DFT results

Calculations on Hf3ZnO (Cmcm) with HSE12 yield a DOS near EF (about ±0.4 eV) of 0.360 states/eV per atom.
With GGA-PBEsol, we obtain for a Se dopant on a Sn site in rutile SnO2 (P42/mnm) (1/8 substitution) a ΔE_sub of 3.95 eV.
With MGGAC, we obtain for PdTl2Cl6 (Fm-3m) a hole eff. mass (directional harmonic avg.) of 1.480 m₀.
Calculations on the (110) Pb3SnSe4 surface (P4/mmm) (9.1 Å thick layer) with DFT-LDA (remark: doubtful: it includes the strain energy of another functional's geometry) yield a specific surface energy of 0.38 J/m^2.
With DFT-LDA, we obtain for Hf6PdSb (Pm-3) a DOS near EF (about ±0.4 eV) of 0.877 states/eV per atom.
With HSE12, we obtain for the (100) GdCuGa3 surface (I4mm) (6.1 Å thick layer) a DOS near EF (about ±0.2 eV) of 0.353 states/eV per atom, a spin polarization ratio near the Fermi energy of 18.30 % and a maximum local spin moment of 7.186 μB.
Calculations on the (001) IrPTe surface (P213) (12.0 Å thick layer) with HSE06 hybrid DFT yield a specific surface energy of 1.29 J/m^2.
With vdW-DF3-opt2, we obtain for the (010) Zr2CoGa surface (P21/m) (7.5 Å thick layer) an electron work function of 4.12 eV.
Calculations on the (110) surface of MnCo4 (I4/m) (11.6 Å film) with DFT-LDA yield a DOS near EF (about ±0.2 eV) of 1.684 states/eV per atom, a spin polarization ratio near the Fermi energy of -25.07 % and a maximum local spin moment of 2.856 μB.
With BEEF-vdW, we obtain for Mo2WPt12 (I4/m) a DOS near EF (about ±0.4 eV) of 0.878 states/eV per atom.
Calculations on the (100) Ga3Al2N2P3 surface (I-4m2) (3.6 Å thick layer) with r2SCAN meta-GGA yield a mean nearest-neighbour distance of 2.021 angstrom, a height difference between the highest and lowest nuclei in the film of 7.518 angstrom and a shortest interatomic contact of 1.799 angstrom.
Calculations on GdCu4Ga (F-43m) with PET-OMat-S (machine-learned potential) yield a cell volume per atom of 15.1 A^3/atom.